| formula | system | functional | remark | result |
|---|---|---|---|---|
| non-crystalline In–Ga–Zn oxide with [In]:[Ga]:[Zn] = 5:1:6 | O atom (bonded to 3 In and 1 Zn; 3.80 Å from the defect) at interstitial H (charge +1; as a hydroxyl; nearest metals In at 2.4 Å, Zn at 2.5 Å, In at 2.6 Å, In at 2.7 Å and In at 3.0 Å) | DFT (r2SCAN) | not checked against measurements; a learned potential made the glass; without the cell's charged background, about 0.2 eV higher per unit of positive charge; with the core hole its sign may differ | initial-state O 1s core-level binding energy shift relative to the O average in the defect-free film -0.25 eV; initial-state O 1s core-level binding energy shift relative to the same atom in the defect-free structure 0.00 eV |
| amorphous indium gallium oxide with an atomic In:Ga ratio of 2:1 | O atom (bonded to 2 In and 1 Ga; 2.47 Å from the defect) at an O vacancy with one H 4.4 Å away (charge +1; as H on metal; the missing O was bonded to 1 In and 2 Ga; the metals nearest to the vacant site are Ga at 2.1 Å, Ga at 2.5 Å, In at 2.7 Å, In at 3.1 Å and Ga at 3.2 Å) | DFT (r2SCAN) | not checked against measurements; a learned potential made the glass; without the cell's charged background, about 0.2 eV higher per unit of positive charge; with the core hole its sign may differ | initial-state O 1s core-level binding energy shift relative to the O average in the defect-free film -0.12 eV; initial-state O 1s core-level binding energy shift relative to the same atom in the defect-free structure 0.19 eV |
| amorphous indium zinc oxide with an atomic In:Zn ratio of 1:5 | O atom (bonded to 2 In and 2 Zn; 3.02 Å from the defect) at interstitial H (charge -1; as H on metal; nearest metals Zn at 1.7 Å, In at 1.9 Å, In at 2.8 Å, Zn at 2.8 Å and Zn at 2.9 Å) | DFT (r2SCAN) | not checked against measurements; a learned potential made the glass; usually not the lowest form at this charge; without the cell's charged background, about 0.2 eV higher per unit of positive charge; with the core hole its sign may differ | initial-state O 1s core-level binding energy shift relative to the O average in the defect-free film 0.28 eV; initial-state O 1s core-level binding energy shift relative to the same atom in the defect-free structure -0.28 eV |
| amorphous InGaZnO<sub>4</sub> (a-InGaZnO<sub>4</sub>) | O atom (bonded to 1 In, 1 Ga and 1 Zn; 3.18 Å from the defect) at an O vacancy holding one H (charge -1; as H on metal; the missing O was bonded to 1 In, 2 Ga and 1 Zn; nearest metals Zn at 1.9 Å, Ga at 1.9 Å, In at 2.5 Å, Ga at 2.9 Å and Ga at 3.1 Å) | DFT (r2SCAN) | not checked against measurements; a learned potential made the glass; it may ionize in a larger cell; metals trap two of the electrons, and in HSE06 such forms are almost never as stable as charge +1; includes a lasting rearrangement of the glass; without the cell's charged background, about 0.2 eV higher per unit of positive charge; with the core hole its sign may differ | initial-state O 1s core-level binding energy shift relative to the O average in the defect-free film -0.10 eV; initial-state O 1s core-level binding energy shift relative to the same atom in the defect-free structure 0.10 eV |
| amorphous gallium zinc oxide with an atomic Ga:Zn ratio of 1:1 | O atom (bonded to 1 Ga and 3 Zn; to 1 Ga and 2 Zn without the defect; 2.52 Å from the defect) at interstitial H (charge -1; as H on metal; nearest metals Zn at 1.7 Å, Zn at 1.7 Å, Ga at 2.6 Å, Ga at 3.0 Å and Zn at 3.4 Å) | DFT (r2SCAN) | not checked against measurements; a learned potential made the glass; the structure isn't a minimum in HSE06; usually not the lowest form at this charge; without the cell's charged background, about 0.2 eV higher per unit of positive charge; with the core hole its sign may differ | initial-state O 1s core-level binding energy shift relative to the O average in the defect-free film -0.01 eV; initial-state O 1s core-level binding energy shift relative to the same atom in the defect-free structure -0.28 eV |
| amorphous In-Ga-Zn oxide (In:Ga:Zn = 10:1:1) | O atom (bonded to 4 In; 3.52 Å from the defect) at interstitial H (charge +1; as a hydroxyl; nearest metals Ga at 2.4 Å, In at 2.6 Å, In at 2.8 Å, In at 2.9 Å and Zn at 3.2 Å) | DFT (r2SCAN) | not checked against measurements; a learned potential made the glass; includes a lasting rearrangement of the glass; without the cell's charged background, about 0.2 eV higher per unit of positive charge; with the core hole its sign may differ | initial-state O 1s core-level binding energy shift relative to the O average in the defect-free film -0.05 eV; initial-state O 1s core-level binding energy shift relative to the same atom in the defect-free structure -0.13 eV |
| amorphous indium zinc oxide with an atomic In:Zn ratio of 1:1 | O atom (of a hydroxyl; neighbours Zn at 2.04 Å (which has 4 O), Zn at 2.11 Å (5 O), Zn at 2.14 Å (4 O); H at 0.974 Å; 0.97 Å from the defect) at interstitial H (charge -1; as a hydroxyl; nearest metals Zn at 2.4 Å, Zn at 2.5 Å, Zn at 2.6 Å, Zn at 2.8 Å and In at 3.3 Å) | DFT (r2SCAN) | not checked against measurements; a learned potential made the glass; it may ionize in a larger cell; metals trap two of the electrons, and in HSE06 such forms are almost never as stable as charge +1; without the cell's charged background, about 0.2 eV higher per unit of positive charge; with the core hole its sign may differ | initial-state O 1s core-level binding energy shift relative to the O average in the defect-free film 0.40 eV; initial-state O 1s core-level binding energy shift relative to the same atom in the defect-free structure 0.71 eV |
| amorphous indium zinc oxide with an atomic In:Zn ratio of 1:2 | O atom (bonded to 4 Zn; 3.18 Å from the defect) at an O vacancy (charge +2; the missing O was bonded to 2 In and 2 Zn; nearest metals Zn at 2.1 Å, Zn at 2.3 Å, In at 2.4 Å, In at 2.4 Å and Zn at 2.8 Å) | DFT (r2SCAN) | not checked against measurements; a learned potential made the glass; includes a lasting rearrangement of the glass; without the cell's charged background, about 0.2 eV higher per unit of positive charge; with the core hole its sign may differ | initial-state O 1s core-level binding energy shift relative to the O average in the defect-free film -0.32 eV; initial-state O 1s core-level binding energy shift relative to the same atom in the defect-free structure -0.03 eV |
| non-crystalline In–Ga–Zn oxide with [In]:[Ga]:[Zn] = 2:3:1 | O atom (bonded to 2 Ga and 1 Zn; 2.64 Å from the defect) at an O vacancy holding two H (charge +2; as one H on metal and a hydroxyl; the missing O was bonded to 1 In, 2 Ga and 1 Zn; nearest metals Ga at 1.8 Å, Ga at 2.3 Å, In at 2.4 Å, Zn at 2.8 Å and Ga at 3.4 Å) | DFT (r2SCAN) | not checked against measurements; a learned potential made the glass; without the cell's charged background, about 0.2 eV higher per unit of positive charge; with the core hole its sign may differ | initial-state O 1s core-level binding energy shift relative to the O average in the defect-free film 0.69 eV; initial-state O 1s core-level binding energy shift relative to the same atom in the defect-free structure 0.59 eV |
| amorphous gallium zinc oxide with an atomic Ga:Zn ratio of 2:1 | O atom (bonded to 2 Ga and 1 Zn; 3.97 Å from the defect) at interstitial H (charge +1; as a hydroxyl; nearest metals Ga at 2.3 Å, Ga at 2.4 Å, Ga at 2.6 Å, Ga at 3.3 Å and Ga at 3.3 Å) | DFT (r2SCAN) | not checked against measurements; a learned potential made the glass; without the cell's charged background, about 0.2 eV higher per unit of positive charge; with the core hole its sign may differ | initial-state O 1s core-level binding energy shift relative to the O average in the defect-free film -0.08 eV; initial-state O 1s core-level binding energy shift relative to the same atom in the defect-free structure 0.49 eV |
| amorphous In-Ga-Zn oxide (In:Ga:Zn = 1:4:1) | O atom (neighbours Zn at 1.95 Å (which has 5 O), Zn at 1.97 Å (4 O), Zn at 2.09 Å (4 O), In at 2.12 Å (5 O)), defect-free, quenched sample 4 | DFT (r2SCAN) | not checked against measurements; a learned potential made the glass | initial-state O 1s core-level binding energy shift relative to the O average in the defect-free film -0.22 eV |
| amorphous indium zinc oxide with an atomic In:Zn ratio of 5:1 | O atom (bonded to 4 In; 3.09 Å from the defect) at an O vacancy holding one H (charge +1; as H on metal; the missing O was bonded to 3 In and 1 Zn; nearest metals In at 2.1 Å, In at 2.2 Å, In at 2.6 Å, Zn at 3.3 Å and In at 3.4 Å) | DFT (r2SCAN) | not checked against measurements; a learned potential made the glass; without the cell's charged background, about 0.2 eV higher per unit of positive charge; with the core hole its sign may differ | initial-state O 1s core-level binding energy shift relative to the O average in the defect-free film -0.17 eV; initial-state O 1s core-level binding energy shift relative to the same atom in the defect-free structure 0.08 eV |